When Ag4Zn2SnGeS8 (P1) is calculated with DFT-LDA (remark: doubtful: it includes the strain energy of another functional's geometry), the energy of mixing from Ag2ZnSnS4 and Ag2ZnGeS4 in the Pc structure is 2.328 meV/atom.